DFT-LDA predicts that NaLaZr2O6 [Fm-3m] has a cell volume per atom of 13.3 A^3/atom.